Computed values

AlBP₂ in P4̄m2, (110) in-plane biaxial strain of -2.25%, no out-of-plane cell relaxation
functional: GGA-PBE
strain energy per atom: 14.40 meV per atom
mean in-plane stress σ_∥ (positive = tensile): -6.633 GPa

3C-silicon carbide in F4̄3m, +1.5% strain applied along the [111] axis
functional: DFT-LDA
strain energy per atom: 3.487 meV per atom
uniaxial tensile stress (negative in compression): 8.074 GPa

Ga₂AlAs₃ in I4̄m2, +0.75% strain applied along the [100] axis
functional: GFN1-xTB (tight binding)
strain energy per atom: 0.301 meV per atom
uniaxial tensile stress (negative in compression): 0.541 GPa

antifluorite magnesium silicide, +1.5% strain applied along the [001] axis
functional: LAK
strain energy per atom: 1.851 meV per atom
uniaxial tensile stress (negative in compression): 1.888 GPa

γ-TiAl in P4/mmm, +2% uniaxial strain along [110]
functional: MEAM (force field)
strain energy per atom: 2.020 meV per atom
uniaxial tensile stress (negative in compression): 1.887 GPa

ordered Mg₀.₇₅Zn₀.₂₅O in I4/mmm, +3.6% isotropic strain within the (001) plane
functional: GGA-PBE
strain energy per atom: 17.84 meV per atom
mean in-plane stress σ_∥ (positive = tensile): 7.788 GPa

sodium indate (NaInO₂) in R3̄m, (0001) in-plane biaxial strain of +3.6%, no out-of-plane cell relaxation
functional: AM05
strain energy per atom: 26.23 meV per atom
mean in-plane stress σ_∥ (positive = tensile): 8.919 GPa

Al in Fm-3m, +1% uniaxial strain along [110]
functional: PET-MAD-S 1.6 (machine-learned potential)
strain energy per atom: 0.363 meV per atom
uniaxial tensile stress (negative in compression): 0.809 GPa

fluorite-type AuIn₂, +2% isotropic strain within the (111) plane
functional: PET-MAD-S 1.6 (machine-learned potential)
strain energy per atom: 4.277 meV per atom
mean in-plane stress σ_∥ (positive = tensile): 1.468 GPa

zinc-blende ZnSe in F-43m, +2% biaxial strain in the (001) plane, other dimensions held
functional: AM05
strain energy per atom: 7.033 meV per atom
mean in-plane stress σ_∥ (positive = tensile): 2.358 GPa

wurtzite boron phosphide, +1% isotropic strain within the (0001) plane
functional: GGA-PBEsol
strain energy per atom: 3.282 meV per atom
mean in-plane stress σ_∥ (positive = tensile): 4.528 GPa

fluorite cadmium(II) fluoride in Fm3̄m, +0.75% isotropic strain within the (001) plane
functional: GGA-PBE
strain energy per atom: 0.571 meV per atom
mean in-plane stress σ_∥ (positive = tensile): 1.299 GPa

aluminum arsenide (AlAs), ε = +1.6% along [001], all other strain components zero
functional: PBE+D3
strain energy per atom: 1.944 meV per atom
uniaxial tensile stress (negative in compression): 1.678 GPa

rock-salt calcium selenide in Fm3̄m, ε = +2.25% along [001], all other strain components zero
functional: MACE-MPA-0+D3(BJ) (machine-learned potential)
strain energy per atom: 4.549 meV per atom
uniaxial tensile stress (negative in compression): 2.406 GPa

Li2O in Fm-3m, -1.2% biaxial strain in the (111) plane
functional: rigid-ion Morse (force field)
strain energy per atom: 1.805 meV per atom
mean in-plane stress σ_∥ (positive = tensile): -2.979 GPa

TiSiC2 in R3m, -1% uniaxial strain along [1-100]
functional: PET-OMat-S (machine-learned potential)
strain energy per atom: 1.156 meV per atom
uniaxial tensile stress (negative in compression): -2.929 GPa

gallium(III) nitride (GaN), ε = -3% along [0001], all other strain components zero
functional: Stillinger-Weber (force field)
strain energy per atom: 12.09 meV per atom
uniaxial tensile stress (negative in compression): -11.38 GPa

YNiSb in F-43m, +3% uniaxial strain along [001]
functional: DFT-LDA
strain energy per atom: 10.45 meV per atom
uniaxial tensile stress (negative in compression): 5.538 GPa

alpha-tin in Fd3̄m, -1% isotropic strain within the (001) plane
functional: GFN1-xTB (tight binding)
strain energy per atom: 1.277 meV per atom
mean in-plane stress σ_∥ (positive = tensile): -0.596 GPa

iridium (Ir), ε = +3.6% along [001], all other strain components zero
functional: MEAM (force field)
strain energy per atom: 32.04 meV per atom
uniaxial tensile stress (negative in compression): 19.45 GPa

carbon (C) in Fd3̄m, (001) in-plane biaxial strain of +2%, no out-of-plane cell relaxation
functional: Tersoff (force field)
strain energy per atom: 16.41 meV per atom
mean in-plane stress σ_∥ (positive = tensile): 22.22 GPa

alpha-nickel monosulfide, -0.8% strain applied along the [11̄00] axis
functional: MACE-MPA-0 (machine-learned potential)
strain energy per atom: 0.236 meV per atom
uniaxial tensile stress (negative in compression): -0.723 GPa

hexagonal diamond silicon, +1.6% strain applied along the [112̄0] axis
functional: PET-OMAD-S (machine-learned potential)
strain energy per atom: 1.903 meV per atom
uniaxial tensile stress (negative in compression): 1.884 GPa

antifluorite sodium telluride, ε = +1.6% along [110], all other strain components zero
functional: GGA-PBE
strain energy per atom: 1.165 meV per atom
uniaxial tensile stress (negative in compression): 0.537 GPa